DFT results

| compound | case | theory | remark | result |
|---|---|---|---|---|
| InGaZnO$_4$ (amorphous) | O atom (bonded to 3 In and 1 Ga; 3.92 Å from the defect) at an O vacancy holding one H (charge +1; as H on metal; the missing O was bonded to 2 Ga and 1 Zn; nearest metals Ga at 1.8 Å, Zn at 2.0 Å, Ga at 2.8 Å, In at 2.9 Å and In at 3.4 Å) | LAK on r2SCAN geometries | such values missed their lab check; a learned potential made the glass; includes a lasting rearrangement of the glass | NQCC C_Q for ¹⁷O -2.33 MHz |
| amorphous In-Ga-Zn oxide (In:Ga:Zn = 3:2:1) | O atom (bonded to 2 In and 2 Ga at 1.89 to 2.37 Å), defect-free, quenched sample 1 | DFT (r2SCAN) | such values missed their lab check; a learned potential made the glass | NQCC C_Q for ¹⁷O 3.11 MHz; quadrupole asymmetry parameter η 0.88 |